Computed values

V_O with added H near the a-SiO2/a-InGaZnO4 interface, in the amorphous InGaZnO4, 1.3 Å away from interface 1
functional: HSE06
remark: one site in one model; the passivant doesn't stay bonded at the defect; this method missed its lab check
Fermi-contact term A_iso for Ga-69, atom of highest spin density, q = +2: 1994.3 MHz